Calculated properties

reaction of adsorbed W(CH₃) with adsorbed H to give adsorbed W and adsorbed CH₄ on the Si-terminated (112) surface of tetragonal WSi₂ by r²SCAN+rVV10//rev-vdW-DF2 (remark: the same calculation in rev-vdW-DF2 missed its lab check; probably too high; only an estimate, as no saddle converged) => activation energy E_a (reference: reactants adsorbed separately) 1.31 eV
the aqueous cleavage of the Ge-H bond of Ge(SiH3)F2-H (a cluster model of SiGe) by F⁻, 3 further explicit waters, etchant at 1 mol/L, associative path by ωB97M-V/SMD//B3LYP-D4 (remark: this method missed its lab check; ωB97M-V's barriers for Ge and SiGe are far above those from measured etch rates) => ΔG‡(25 °C, largest rise from reactants or any earlier minimum) 138.2 kJ mol⁻¹, lg(k/s⁻¹) per bond from Eyring theory at 25 °C and c(etchant) = 1 mol/L -11.4, Eyring log(k_2/M⁻¹ s⁻¹) per bond at 25 °C and infinite dilution -11.4